We ran r²SCAN+rVV10 on the band of the Si-O stretch of OH bonded to Si (mixed with the motion of the slab's own bonds; 2 modes per cell) at the reacting site before the step O-H* + SiMe3(NMe2) → O-SiMe3* + HNMe2 on fully OH-covered Si-face 4H-SiC(0001) surface (one OH on each surface Si) (1.0 nm² supercell) (remark: not checked against measurements; an idealized termination) and found that its integrated IR absorption intensity per cell, polarised along the surface normal is 71 km/mol. When t-HfO2:Ca (P42/nmc) with 3.12% Ca on the cation sublattice and 1.56% charge-compensating V_O on the O sublattice (polar-phase (001) in-plane lattice, ε∥ = -2%, this phase in its lowest-energy epitaxial orientation, single quasirandom Hf31CaO63 supercell) is calculated with HSE06 on r²SCAN+rVV10 geometries (remark: not checked against measurements), the computed VBM–CBM gap (counting any defect levels) is 5.80 eV. When polar orthorhombic Hf0.5Zr0.5O2 (space group 29) with cation-site Sc at 12.5% and compensating O vacancies on 3.12% of the O sublattice (single-domain (111) epitaxial film at +2% in-plane biaxial strain, single Hf14Zr14Sc4O62 SQS, 1 ∥ long axis, 3 ∥ polarization defined relative to the fluorite phase) is calculated with DFT-PBEsol (remark: not checked against measurements; the polar phase is strongly distorted), the elastic stiffness C11 is 255 GPa, the elastic stiffness C22 is 355 GPa, the elastic stiffness C33 is 356 GPa, the elastic stiffness C23 is 108 GPa, the elastic stiffness C13 is 65 GPa and the elastic stiffness C12 is 95 GPa. We ran scalar-relativistic ωB97M-V on an isolated Mn⁰–Nb⁰ atom pair (ΔE = E_pair − ΣE_atom, lowest electronic state identified) (remark: not checked against measurements) and found that its interaction energy at a separation of 0.6 Å is 943.1 eV, its interaction energy at a separation of 0.7 Å is 525.5 eV, its interaction energy at a separation of 0.8 Å is 289.2 eV, its interaction energy at a separation of 0.9 Å is 163.1 eV, its interaction energy at a separation of 1 Å is 93.68 eV and its interaction energy at a separation of 1.1 Å is 53.75 eV. We ran r²SCAN-D4//ωB97X-D3(BJ) on the gas-phase oxidative addition Mo(CH2CHCH2)Cp(CO) + HI → MoH(CH2CHCH2)CpI(CO) (remark: the same calculation in ωB97M-V missed its lab check on transition metals' reaction enthalpies) and found that its enthalpy change of the reaction at 298 K is -133.8 kJ mol⁻¹. We ran PBEsol on HSE06 geometries on Cu on Ti's site in rutile TiO2 in P42/mnm (charge -1, spin 1, about D2h symmetry) and found that its net spin magnetization summed over all Cu sites is 0.90 electrons, its net spin magnetization summed over all O sites is 1.02 electrons and its net spin magnetization summed over all Ti sites is 0.08 electrons. We ran DFT-PBEsol on one adsorbed Pt atom at a B-type step (triangular, {111}-like step face) on Pt(111) (remark: the same calculation in r2SCAN+rVV10 missed its lab check on metal adatoms) and found that its adsorption energy at the step foot, relative to the free atom (negative = bound) is -5.833 eV. We ran r²SCAN+rVV10 on the reaction O-H* + Ru(tmm)(CO)3 → O-Ru(CO)3(tmm·H)* (Ru(tmm)(CO)3 = tricarbonyl(trimethylenemethane)ruthenium) at a full inhibitor layer of acetylacetone (enol) (bound by Hacac + OH* → C5H7O2* + H2O; 3.3 per nm²), less one molecule per cell, on amorphous HfO2 with 6.7 OH/nm² (1.19 nm² surface unit cell) (remark: not checked against measurements; one patch of a glass that a learned potential made) and found that its energy of the adsorbed products relative to the separated reactants is 0.71 eV. We ran DFT (r2SCAN) on a Ga atom (bonded to 4 O; 2.87 Å from the defect) at interstitial H (charge -1; as H on metal; nearest metals Ga at 1.8 Å, In at 2.0 Å, Zn at 2.3 Å, Ga at 2.9 Å and In at 3.2 Å) in amorphous-phase InGaZnO4 (remark: not checked against measurements; a learned potential made the glass; usually not the lowest form at this charge; includes a lasting rearrangement of the glass; without the cell's charged background, about 0.2 eV higher per unit of positive charge; with the core hole its sign may differ) and found that its Ga 1s BE shift (initial state only) vs. mean Ga BE of the defect-free film is 0.00 eV and its defect-induced initial-state shift in the Ga 1s binding energy of the same atom is -0.08 eV. We ran ωB97M-V/SMD//B3LYP-D4 on the aqueous cleavage of the Ge-H bond of Ge(SiH3)F2-H (a cluster model of SiGe) by OH⁻ (3 further explicit waters, etchant at 1 mol/L, associative path) (remark: this method missed its lab check; the change with temperature is unreliable; rough, as its top isn't a saddle; ωB97M-V's barriers for Ge and SiGe are far above those from measured etch rates) and found that its effective activation Gibbs energy at 80 °C (maximum rise above the lowest preceding minimum, reactants included) is 131.0 kJ mol⁻¹ and its log₁₀(k_TST/s⁻¹) per bond (80 °C, [etchant] = 1 M) is -6.5. When monoclinic (P21/c) ZrO2 with Y on 12.5% and Ce on 6.25% of cation sites and compensating vacancies on 3.12% of O sites (zero pressure, one Zr26Y4Ce2O62 SQS) is calculated with DFT (LDA) (remark: not checked against measurements), the ⟨ε∞⟩ is 5.21. We ran transition-state theory on ωB97M-V//r²SCAN+rVV10 on the reaction O-H* + InCp → O-In* + CpH (InCp = (cyclopentadienyl)indium) on amorphous SiO2 with 4.1 OH/nm² (1.45 nm² surface unit cell, gas-phase pressure of 10 Pa) (remark: r2SCAN+rVV10 missed its lab check on sticking probabilities; one patch of a glass that a learned potential made; the slab has a lower form) and found that its log10 kr (reverse reaction, kr in s⁻¹) at 250 °C is 5.3 and its log10 of the reaction probability per surface collision at 250 °C is -4.3. When the γ-line for a rigid shift of 1/3[1-100] on the (0001) plane of GaN in P6_3mc (glide set, free-hole concentration of 2×10²⁰ cm⁻³) is calculated with DFT (r2SCAN), the Burgers vector magnitude of the slip is 1.838 Å. We ran scalar-relativistic ωB97M-V on an isolated Ne⁰–As⁰ atom pair (ΔE = E_pair − ΣE_atom, lowest electronic state identified) (remark: not checked against measurements) and found that its interaction energy at a separation of 0.15 Å is 10970.9 eV, its interaction energy at a separation of 0.2 Å is 6330.9 eV, its interaction energy at a separation of 0.25 Å is 4052.3 eV, its interaction energy at a separation of 0.3 Å is 2663.4 eV, its interaction energy at a separation of 0.35 Å is 1806.0 eV and its interaction energy at a separation of 0.4 Å is 1263.6 eV. We ran rev-vdW-DF2//r²SCAN+rVV10 on the reaction Zr(NH3)2* + 4 F* → Zr vacancy + ZrF4(NH3)2(g) at a top Zr atom (originally bonded to already come out onto the surface, 6.4 Å from its site, and has 6 F) on fluorinated m-ZrO2(-111) with 18.0 F/nm² (restructured surface, 1.33 nm² supercell) (remark: not checked against measurements; includes a rearrangement of the surface; the surface has many rebuilt forms, and lower ones may exist; the surface is metastable, as it has a lower form) and found that its etch product desorption energy is 2.87 eV. We ran rev-vdW-DF2//r²SCAN+rVV10 on the reaction O-H* + Ru(acac)2(CO)2 → O-Ru(acac)(CO)2* + Hacac (Ru(acac)2(CO)2 = bis(acetylacetonato)dicarbonylruthenium) on amorphous Ta2O5 with 4.7 OH/nm² (1.27 nm² surface unit cell) (remark: not checked against measurements; one patch of a glass that a learned potential made; the slab has a lower form) and found that its energy of the adsorbed products relative to the separated reactants is -0.32 eV, its reaction energy between isolated reactants and isolated products is -0.32 eV and its E_des of the gaseous product is 0.00 eV.